DFT results

| Formula | Space group | Case | observed | Theory | Result |
|---|---|---|---|---|---|
| scheelite-type LuVO4 | I41/a | (101) surface, 4.5 Å film | - | r2SCAN | E_vac − E_CBM 3.5 eV |
| Mg3PtSi2Y3 | #189 | - | - | r2SCAN+SOC | calculated energy band gap 0.0 eV |
| Al4AsGaSb4 (11-20) surface | #160 | slab thickness = 6.4 Å | - | HSE06 | calculated smallest direct gap 0.761 eV |
| cubic AlAs (110) surface | - | slab thickness = 16.1 Å | AlAs (F-43m): ionisation energy = 6 eV | PBEsol+D3(BJ) | E_vac − E_VBM 5.3 eV |
| ScTaFe4 | F-43m | neutral Sc vacancy, 24-atom cell, from the pure elements | - | PBEsol | defect formation enthalpy ΔHf 3.3 eV |
| CN4Ti5 | #139 | - | - | PET-MAD-S 1.6 (machine-learned potential) | formation enthalpy -1.8 eV per atom |
| Al4Mn | - | film with its surfaces parallel to the (110) planes, ~9 Å thick ({210} of the parent cubic lattice), outermost Al replaced by Ga | - | optPBE-vdW | calculated energy band gap 0.0 eV |
| 4H-S2Sn | - | Hf(Sn), 1 in every 8 substituted | - | r2SCAN+rVV10 | cell parameter a 3.661 Å; unit-cell parameter c 11.95 Å; ⟨d⟩ from the doped site to its 6 NNs 2.565 Å; change in average atomic volume 0.040 % |